Q: What does DFT (r2SCAN) give for Hf2ZrCo in P4/mmm?
A: The real permittivity ε′ at 633 nm is -1.4 and the imaginary part of the dielectric constant at a wavelength of 633 nm is 21.